Computed values

Q: What does HSE06 with spin–orbit coupling give for positive charge carriers (holes) in Zn3TeSe2 [Cc]?
A: The thermopower S with 1e+18 carriers/cm³ at 900 K is 644 μV K⁻¹, the thermopower S with 1e+19 carriers/cm³ at 900 K is 447 μV K⁻¹, the thermopower S with 1e+20 carriers/cm³ at 900 K is 258 μV K⁻¹ and the thermopower S with 1e+21 carriers/cm³ at 900 K is 104 μV K⁻¹.